First-principles data

- NaFeO2 (space group No. 7), F-on-O substitution (FO) (site 2 of 2), 1 out of 16: HSE06 lattice parameter along the a axis 5.800 angstrom, unit-cell parameter b 7.076 angstrom, unit-cell parameter c 5.425 angstrom, change in average atomic volume 2.023 %
- Ba2LaRuO6 (space group No. 148), Ta-on-Ba substitution (TaBa), 1 out of 6: PET-OMat-S (machine-learned potential) substitution energy 0.4 eV
- Ba2Mg6Sn3 (space group P-62m), (10-10) surface, 15.1 Å film: PBEsol work function φ 3.1 eV
- RbCaSb (space group No. 129), (100) surface, 8.0 Å thick: HSE06 ionisation energy 3.8 eV
- Ti6CoS2 (space group No. 189), (10-10) surface, 17.3 Å thick: r²SCAN net spin moment 0.1 Bohr magnetons per atom
- orthorhombic Cu2ZnSiS4, Bi-on-Si substitution (BiSi), 1 out of 4: r²SCAN+rVV10 total spin moment per cell 1 μB, largest single-site spin moment (m_max) 0.124 μB
- TaVCrC2 (space group No. 160), N-on-C substitution (N_C) (next to 3 Ta and 3 V), 1 out of 14: r²SCAN lattice parameter along the a axis 2.984 angstrom, unit-cell parameter c 20.67 angstrom, doped-site bond distance d_avg, averaged over the 6 nearest neighbours 2.124 angstrom, change in average atomic volume -0.277 %
- ordered Sc0.8Ga0.2N (space group No. 71), (010) surface, 4.5 Å thick: HSE06 theoretical bandgap energy 2.1 eV
- ordered Ba0.75Sr0.25, (001)-cut slab, thickness ≈ 14 Å, indexed as {110} in the underlying cubic cell: HSE06 theoretical bandgap energy 0.0 eV
- CsLiCdO2 (space group No. 2): r²SCAN (remark: doubtful) harmonic average of the effective mass of holes over crystal directions 2.627 m_e
- Sn2GeTe4 (space group C2/m): HSE06 theoretical bandgap energy 0.0 eV
- Cr4Fe5 (space group No. 139), Co-on-Cr substitution (CoCr), 1 out of 12: r²SCAN (remark: doubtful: the cells may be in different spin or electronic states, so their differences needn't come from the stated change) substitution energy -1.3 eV
- Fe4Al3 (space group No. 139): PBEsol compression modulus 133 GPa
- D022 NbAl3 (space group I4/mmm), Ta substituting for Al (site 2 of 2), 1 in 27: PET-OMAD-S (machine-learned potential) substitution energy 1.5 eV
- Ni5GeAs2 (space group Immm), (001) surface, 5.6 Å film: r²SCAN+rVV10 D(E) averaged from about 0.2 eV below to about 0.2 eV above EF 0.905 states/eV per atom
- Zr3N2 (space group No. 160), (11-20) surface, 4.8 Å thick: r²SCAN mean NN distance 2.101 angstrom, separation of the film's two opposite outermost atomic planes 3.264 angstrom, shortest interatomic distance d_min 1.987 angstrom